Relaxed structures from a DFT study of Mg on Zn's site at the S core of the 30° Shockley partial in ZnS (F-43m)

They can include metastable forms and reference structures, such as a clean host or a free molecule. Learned potentials proposed many of the starting structures, and made any amorphous part.

The defect in the dipole's cell (MgS288Zn287), relaxed in r2SCAN:
576
Lattice="20.4859 -18.6917 0.9476 19.2474 18.6917 -1.1336 0 0 15.2456" pbc="T T T"
Zn 12.669 9.677 -0.458
Zn 25.904 9.768 -0.527
S 12.691 12.038 -0.459
S 25.898 12.075 -0.488
S 21.558 5.834 -0.36
Zn 17.112 6.58 -0.36
Zn 23.735 6.64 -0.422
S 17.103 8.922 -0.396
S 23.716 8.958 -0.441
Zn 19.303 9.709 -0.392
S 19.316 12.044 -0.375
Zn 14.911 12.796 -0.388
Zn 21.52 12.844 -0.403
Zn 21.618 3.508 -0.274
S 21.551 15.174 -0.339
Zn 17.18 15.934 -0.302
S 24.028 -0.402 -0.071
Zn 19.612 0.387 -0.084
Zn 26.154 0.441 -0.101
Zn 13.015 0.303 0.013
S 22.009 -3.502 0.094
Zn 17.56 -2.727 0.095
Zn 24.2 -2.741 0.117
S 15.393 -3.518 0.17
S 28.75 -3.445 0.222
Zn 28.736 -5.833 0.31
S 13.266 -6.651 0.356
Zn 11.037 -2.729 0.39
Zn 30.99 -2.78 0.54
Zn 8.858 -5.836 0.554
S 8.842 -3.542 0.639
S 35.441 -3.547 0.627
Zn 4.516 -2.708 0.743
S 31.177 -0.402 0.807
S 37.768 -0.415 0.757
Zn 35.603 0.38 0.802
S 4.578 -0.376 0.851
Zn 2.419 0.409 0.914
Zn 9.142 0.309 0.959
S 35.743 2.709 0.982
Zn 4.82 3.517 1.099
Zn 31.469 3.604 1.113
S 9.329 2.681 1.208
S 31.447 5.896 1.182
Zn 29.254 0.628 1.317
S 29.255 2.872 1.349
Zn 7.119 6.591 1.251
S 11.56 5.76 1.415
Zn 27.023 6.693 1.356
S 27.014 8.993 1.368
Zn 24.814 12.872 1.429
Zn 11.584 3.367 1.496
S 24.856 5.859 1.481
Zn 13.766 6.54 1.496
Zn 20.435 6.61 1.543
S 13.776 8.902 1.455
S 20.416 8.94 1.512
Zn 15.984 9.678 1.506
Zn 22.609 9.74 1.47
S 16.008 12.026 1.518
S 22.612 12.063 1.495
Zn 18.218 12.814 1.534
S 16.146 2.704 1.631
S 22.742 2.719 1.641
Zn 18.321 3.488 1.646
Zn 24.889 3.546 1.559
S 18.247 5.823 1.553
S 18.26 15.153 1.597
Zn 20.475 15.959 1.576
S 20.738 -0.399 1.835
S 27.326 -0.385 1.833
Zn 16.327 0.37 1.83
Zn 22.898 0.395 1.818
S 14.187 -0.425 1.913
S 23.072 -15.946 2.027
S 18.691 -3.507 2.008
S 25.359 -3.489 2.041
Zn 20.871 -2.731 1.988
Zn 18.705 -15.175 2.058
S 18.762 -12.845 2.127
S 25.371 -12.828 2.117
Zn 20.97 -12.054 2.099
S 20.987 -9.717 2.12
Zn 23.193 -8.945 2.125
S 16.558 -6.619 2.148
S 23.186 -6.601 2.092
Zn 18.744 -5.834 2.091
Zn 25.39 -5.845 2.13
Zn 27.566 -2.754 2.09
Zn 14.268 -2.741 2.079
Zn 14.412 -12.039 2.211
S 14.392 -9.733 2.249
S 27.62 -9.735 2.194
Zn 16.586 -8.937 2.166
S 29.848 -6.608 2.234
Zn 29.834 -8.98 2.289
Zn 12.16 -5.867 2.27
S 12.127 -3.582 2.26
Zn 9.972 -8.93 2.392
S 9.956 -6.631 2.443
Zn 32.074 -5.888 2.39
S 32.111 -3.523 2.449
Zn 34.352 -2.776 2.535
S 5.582 -3.505 2.634
Zn 7.797 -2.691 2.564
S 7.837 -0.385 2.744
S 34.48 -0.427 2.696
Zn 32.352 0.426 2.735
Zn 38.876 0.391 2.671
S 1.312 -0.394 2.811
Zn 5.705 0.407 2.758
Zn 34.695 3.522 2.898
S 5.929 2.748 2.996
S 32.48 2.734 3.002
Zn 8.202 3.436 3.102
Zn 30.351 6.682 3.104
S 8.219 5.809 3.163
Zn 28.12 3.642 3.268
S 28.144 5.926 3.251
Zn 10.446 6.543 3.304
S 10.454 8.918 3.255
Zn 25.904 9.769 3.284
S 25.898 12.076 3.323
S 12.773 2.665 3.435
S 14.912 5.802 3.415
Zn 23.736 6.641 3.39
S 17.101 8.92 3.415
S 23.716 8.959 3.371
Zn 12.667 9.673 3.353
Zn 19.302 9.708 3.419
S 12.69 12.034 3.352
S 19.315 12.043 3.436
Zn 14.91 12.794 3.423
Zn 21.52 12.844 3.408
S 26.011 2.746 3.47
Zn 14.96 3.452 3.503
Zn 21.622 3.509 3.54
S 21.559 5.835 3.451
Zn 17.109 6.577 3.451
S 21.552 15.174 3.472
Zn 17.179 15.932 3.509
S 19.454 2.714 3.564
S 10.937 -0.539 3.703
S 24.029 -0.402 3.74
Zn 19.617 0.386 3.729
Zn 26.155 0.442 3.71
S 17.457 -0.403 3.751
Zn 12.998 0.324 3.804
Zn 21.991 -15.168 3.936
S 22.009 -3.502 3.905
Zn 17.564 -2.729 3.908
Zn 24.2 -2.741 3.928
S 19.774 -15.966 3.958
S 22.059 -12.829 4.002
Zn 17.682 -12.053 4.039
Zn 24.277 -12.056 4.021
S 24.301 -9.709 4.035
Zn 19.882 -8.942 4.026
S 19.864 -6.61 3.998
S 26.524 -6.594 4.047
Zn 22.058 -5.84 3.99
S 15.398 -3.522 3.987
S 28.75 -3.445 4.033
S 15.478 -12.851 4.106
S 17.683 -9.728 4.066
Zn 26.517 -8.957 4.09
Zn 15.443 -5.836 4.059
Zn 28.735 -5.832 4.123
Zn 13.289 -8.953 4.165
S 13.267 -6.652 4.169
Zn 11.038 -2.73 4.202
S 11.081 -9.711 4.284
Zn 8.858 -5.834 4.365
S 8.841 -3.539 4.449
S 35.44 -3.549 4.438
Zn 30.989 -2.781 4.352
Zn 4.517 -2.706 4.552
S 31.178 -0.402 4.619
S 37.767 -0.417 4.568
Zn 35.602 0.38 4.613
S 4.58 -0.374 4.658
Zn 2.42 0.41 4.723
Zn 9.137 0.31 4.77
S 35.741 2.709 4.794
Zn 4.832 3.516 4.9
Zn 31.47 3.603 4.925
S 9.324 2.678 5.025
S 31.447 5.896 4.994
Zn 29.255 0.628 5.13
Zn 7.12 6.591 5.061
S 29.255 2.872 5.161
S 11.56 5.762 5.227
Zn 27.024 6.693 5.168
S 27.014 8.993 5.179
Zn 24.813 12.871 5.24
Zn 11.572 3.373 5.284
S 24.857 5.859 5.293
Zn 13.766 6.541 5.309
S 13.776 8.902 5.266
S 20.414 8.939 5.324
Zn 15.984 9.678 5.318
Zn 22.608 9.739 5.282
S 16.007 12.026 5.329
S 22.612 12.063 5.306
Zn 18.218 12.813 5.345
S 16.128 2.705 5.428
Zn 24.892 3.546 5.371
S 18.244 5.821 5.364
Zn 20.433 6.608 5.354
S 18.26 15.152 5.408
Zn 20.475 15.958 5.386
S 22.745 2.718 5.453
Zn 18.308 3.486 5.452
S 20.741 -0.401 5.649
S 27.326 -0.384 5.645
Zn 16.32 0.372 5.638
Zn 22.9 0.395 5.631
S 14.176 -0.415 5.71
S 23.08 -15.945 5.834
S 18.693 -3.508 5.821
Zn 20.873 -2.732 5.8
Zn 18.703 -15.175 5.869
S 18.761 -12.844 5.938
S 25.372 -12.828 5.926
Zn 20.969 -12.053 5.91
S 20.986 -9.717 5.931
Zn 23.191 -8.944 5.937
S 23.186 -6.6 5.903
Zn 18.745 -5.835 5.903
Zn 25.39 -5.844 5.941
S 25.358 -3.489 5.853
Zn 27.565 -2.753 5.901
Zn 14.264 -2.731 5.886
Zn 14.412 -12.039 6.023
S 27.621 -9.736 6.003
Zn 16.586 -8.939 5.978
S 16.559 -6.621 5.961
S 29.848 -6.612 6.044
S 14.392 -9.733 6.061
Zn 29.836 -8.987 6.095
Zn 12.161 -5.866 6.082
S 12.127 -3.581 6.072
Zn 9.972 -8.929 6.203
Zn 32.074 -5.89 6.2
S 9.956 -6.63 6.253
S 32.11 -3.524 6.26
Zn 34.352 -2.777 6.346
S 5.58 -3.505 6.445
Zn 7.796 -2.692 6.375
S 34.48 -0.428 6.508
Zn 32.352 0.426 6.547
Zn 38.876 0.39 6.481
S 1.312 -0.394 6.619
S 7.834 -0.386 6.555
Zn 5.703 0.408 6.568
Zn 34.696 3.522 6.71
S 5.925 2.748 6.806
S 32.481 2.734 6.814
Zn 8.197 3.437 6.914
Zn 30.351 6.682 6.915
S 8.217 5.81 6.974
Zn 28.12 3.642 7.08
S 28.144 5.927 7.062
Zn 10.444 6.544 7.115
S 10.453 8.919 7.066
Zn 25.904 9.768 7.095
S 25.898 12.075 7.134
S 12.768 2.667 7.22
S 14.911 5.802 7.227
Zn 23.735 6.64 7.201
S 17.101 8.92 7.227
S 23.716 8.958 7.182
Zn 12.667 9.673 7.164
Zn 19.301 9.707 7.23
S 12.691 12.034 7.163
S 19.315 12.043 7.247
Zn 14.91 12.794 7.235
Zn 21.519 12.844 7.219
S 26.012 2.746 7.283
Zn 14.956 3.451 7.309
Zn 21.62 3.508 7.349
S 21.558 5.834 7.262
Zn 17.109 6.577 7.263
S 21.55 15.173 7.283
Zn 17.179 15.933 7.32
S 19.451 2.714 7.368
S 10.935 -0.538 7.516
Zn 19.614 0.386 7.539
Zn 26.155 0.442 7.523
S 17.454 -0.403 7.558
S 24.029 -0.402 7.553
Zn 12.996 0.328 7.608
Zn 21.991 -15.168 7.74
S 22.01 -3.502 7.718
Zn 17.563 -2.728 7.718
Zn 24.201 -2.741 7.74
S 19.774 -15.966 7.767
S 22.059 -12.829 7.812
Zn 24.277 -12.055 7.829
S 24.301 -9.708 7.845
Zn 19.882 -8.942 7.839
S 19.864 -6.611 7.811
Zn 22.059 -5.84 7.803
S 15.396 -3.522 7.792
S 28.75 -3.444 7.844
S 15.478 -12.851 7.918
Zn 17.682 -12.053 7.852
S 17.684 -9.728 7.879
Zn 26.517 -8.955 7.899
S 26.524 -6.592 7.857
Zn 15.442 -5.836 7.868
Zn 28.736 -5.832 7.931
Zn 13.289 -8.952 7.976
S 13.266 -6.651 7.981
Zn 11.037 -2.729 8.014
S 11.081 -9.71 8.095
Zn 8.857 -5.836 8.175
S 35.44 -3.549 8.249
Zn 30.99 -2.78 8.163
S 8.841 -3.541 8.259
Zn 4.515 -2.708 8.363
S 31.178 -0.402 8.43
S 37.768 -0.416 8.379
Zn 35.603 0.38 8.424
S 4.575 -0.375 8.465
Zn 2.416 0.409 8.533
Zn 9.133 0.314 8.576
S 35.743 2.709 8.605
Zn 4.817 3.519 8.702
Zn 31.47 3.604 8.737
S 9.319 2.68 8.835
S 31.447 5.896 8.806
Zn 29.255 0.628 8.941
Zn 7.116 6.596 8.868
S 29.256 2.872 8.973
S 11.559 5.762 9.037
Zn 27.023 6.693 8.979
S 27.014 8.993 8.991
Zn 11.574 3.37 9.077
S 24.856 5.859 9.104
Zn 13.765 6.541 9.121
S 13.776 8.903 9.078
S 20.415 8.939 9.135
Zn 15.984 9.678 9.129
Zn 22.608 9.739 9.093
S 16.008 12.026 9.141
S 22.611 12.062 9.117
Zn 24.812 12.869 9.051
S 16.136 2.705 9.229
Zn 24.889 3.546 9.183
S 18.246 5.822 9.175
Zn 20.434 6.608 9.166
Zn 18.218 12.814 9.157
S 18.26 15.153 9.22
Zn 20.475 15.959 9.198
S 22.742 2.718 9.264
Zn 18.312 3.486 9.259
Zn 16.318 0.372 9.447
Zn 22.898 0.395 9.442
S 14.177 -0.423 9.51
S 20.738 -0.4 9.459
S 27.327 -0.385 9.457
S 23.07 -15.945 9.642
S 18.691 -3.507 9.632
Zn 20.871 -2.731 9.612
Zn 18.705 -15.175 9.68
S 18.762 -12.845 9.75
S 25.369 -12.826 9.735
Zn 20.971 -12.054 9.722
S 20.987 -9.717 9.743
Zn 23.193 -8.945 9.749
S 23.187 -6.601 9.715
Zn 18.745 -5.834 9.714
S 25.359 -3.489 9.665
Zn 27.566 -2.754 9.713
Zn 14.265 -2.737 9.694
Zn 14.412 -12.039 9.834
S 27.619 -9.732 9.813
Zn 16.586 -8.937 9.789
S 16.558 -6.619 9.772
Zn 25.391 -5.845 9.753
S 14.393 -9.733 9.872
Zn 29.834 -8.979 9.902
S 29.848 -6.607 9.853
Zn 12.159 -5.864 9.894
S 12.125 -3.579 9.885
Zn 9.972 -8.929 10.015
Zn 32.075 -5.888 10.011
S 9.955 -6.63 10.065
S 32.111 -3.522 10.071
Zn 34.353 -2.776 10.157
Zn 7.792 -2.701 10.184
S 5.576 -3.507 10.256
S 34.48 -0.427 10.319
Zn 38.877 0.39 10.293
S 1.314 -0.394 10.433
S 7.822 -0.393 10.354
Zn 5.692 0.407 10.377
Zn 32.352 0.426 10.358
Zn 34.696 3.522 10.521
S 5.899 2.747 10.608
S 32.481 2.734 10.625
Zn 8.158 3.444 10.703
Zn 30.35 6.682 10.727
S 8.213 5.816 10.781
Zn 28.119 3.642 10.891
S 28.144 5.927 10.873
Zn 10.439 6.561 10.917
S 10.451 8.931 10.873
Zn 25.904 9.768 10.907
S 25.898 12.075 10.945
S 12.799 2.652 10.989
S 14.914 5.804 11.038
Zn 23.735 6.64 11.013
S 17.103 8.922 11.038
S 23.716 8.958 10.993
Zn 12.668 9.677 10.975
Zn 19.303 9.708 11.041
S 12.691 12.038 10.974
Zn 14.911 12.796 11.046
Zn 21.52 12.844 11.03
S 26.011 2.746 11.093
Zn 14.971 3.452 11.11
S 21.558 5.834 11.074
Zn 17.111 6.579 11.074
S 19.316 12.044 11.059
S 21.551 15.174 11.095
Zn 17.18 15.934 11.132
S 19.448 2.715 11.181
Zn 21.617 3.508 11.161
S 10.927 -0.528 11.337
Zn 19.611 0.387 11.35
Zn 26.154 0.441 11.334
S 17.45 -0.4 11.369
S 24.028 -0.403 11.364
Zn 13 0.32 11.405
S 22.009 -3.502 11.529
Zn 17.561 -2.726 11.529
S 19.775 -15.966 11.579
Zn 21.992 -15.168 11.555
S 22.06 -12.83 11.624
Zn 24.279 -12.058 11.642
Zn 19.882 -8.942 11.65
S 19.864 -6.61 11.622
Zn 22.059 -5.84 11.614
S 15.395 -3.519 11.605
Zn 24.2 -2.741 11.552
S 15.479 -12.851 11.729
Zn 17.683 -12.053 11.663
S 17.684 -9.728 11.69
S 24.302 -9.71 11.658
Zn 26.519 -8.957 11.712
S 26.525 -6.594 11.67
Zn 15.442 -5.833 11.68
Zn 28.736 -5.833 11.744
S 28.75 -3.445 11.656
Zn 13.289 -8.952 11.787
S 13.266 -6.651 11.791
Zn 11.034 -2.721 11.827
S 11.081 -9.71 11.907
Zn 8.857 -5.834 11.988
Zn 30.99 -2.78 11.975
S 8.839 -3.539 12.072
S 35.441 -3.547 12.06
Zn 4.516 -2.708 12.176
S 31.178 -0.402 12.241
S 37.769 -0.416 12.191
Zn 35.604 0.38 12.236
S 4.58 -0.375 12.283
Zn 2.42 0.408 12.347
Zn 9.085 0.296 12.365
S 35.743 2.709 12.417
Zn 4.824 3.515 12.525
Zn 31.47 3.604 12.548
S 9.217 2.656 12.627
S 31.447 5.896 12.617
Zn 7.119 6.591 12.684
Zn 29.254 0.628 12.752
S 29.255 2.872 12.784
S 11.558 5.82 12.847
Zn 27.023 6.693 12.79
S 27.014 8.993 12.802
Mg 11.551 3.341 12.936
S 24.856 5.859 12.915
Zn 13.773 6.558 12.931
S 13.782 8.916 12.889
S 20.415 8.939 12.946
Zn 15.989 9.685 12.94
Zn 22.608 9.739 12.904
S 22.611 12.062 12.929
Zn 24.812 12.869 12.863
S 16.128 2.708 13.048
Zn 24.889 3.546 12.994
S 18.246 5.822 12.987
Zn 20.434 6.608 12.977
S 16.01 12.031 12.952
Zn 18.221 12.816 12.968
S 18.261 15.155 13.031
Zn 20.476 15.959 13.01
S 22.741 2.718 13.075
Zn 18.308 3.486 13.073
S 14.17 -0.414 13.328
S 20.737 -0.399 13.27
S 27.327 -0.385 13.268
Zn 16.314 0.373 13.259
Zn 22.897 0.395 13.253
S 18.691 -3.506 13.442
Zn 20.87 -2.73 13.423
S 23.073 -15.946 13.457
Zn 18.706 -15.175 13.492
S 25.372 -12.829 13.549
Zn 20.971 -12.054 13.534
S 23.187 -6.601 13.526
Zn 18.744 -5.833 13.525
S 25.359 -3.49 13.476
Zn 27.566 -2.754 13.524
Zn 14.262 -2.729 13.505
S 18.762 -12.845 13.561
Zn 14.412 -12.039 13.645
S 20.987 -9.718 13.554
S 27.621 -9.736 13.627
Zn 16.586 -8.937 13.6
Zn 23.193 -8.945 13.56
S 16.558 -6.619 13.583
Zn 25.391 -5.845 13.564
S 14.393 -9.733 13.683
Zn 29.835 -8.983 13.717
S 29.848 -6.609 13.667
Zn 12.16 -5.865 13.704
S 12.126 -3.58 13.693
Zn 9.972 -8.929 13.826
Zn 32.075 -5.888 13.823
S 9.955 -6.63 13.876
S 32.111 -3.522 13.883
Zn 34.353 -2.776 13.969
Zn 7.793 -2.7 14.001
S 5.577 -3.508 14.069
S 34.481 -0.426 14.13
Zn 38.877 0.391 14.105
S 1.314 -0.393 14.245
S 7.831 -0.396 14.186
Zn 5.703 0.401 14.197
Zn 32.352 0.426 14.169
Zn 34.696 3.523 14.332
S 5.902 2.743 14.439
S 32.481 2.734 14.437
Zn 8.163 3.433 14.545
Zn 30.351 6.682 14.538
S 8.216 5.809 14.599
Zn 28.119 3.642 14.702
S 28.144 5.927 14.685
Zn 10.44 6.562 14.745
S 10.451 8.931 14.694
S 14.915 5.803 14.849
S 12.828 2.636 14.931
S 26.011 2.746 14.904
S 19.449 2.715 14.993
Zn 14.993 3.452 14.954
S 10.943 -0.538 15.14
S 17.451 -0.4 15.18
S 19.775 -15.966 15.391
Zn 21.993 -15.169 15.368
S 22.06 -12.83 15.436
S 19.864 -6.61 15.433
Zn 22.058 -5.84 15.425
S 15.479 -12.851 15.541
Zn 17.683 -12.053 15.474
Zn 24.278 -12.058 15.454
S 17.683 -9.728 15.501
S 24.302 -9.71 15.469
Zn 26.519 -8.957 15.524
Zn 19.882 -8.942 15.46
S 26.525 -6.594 15.481
Zn 15.441 -5.833 15.491
Zn 13.289 -8.952 15.598
S 11.081 -9.71 15.718
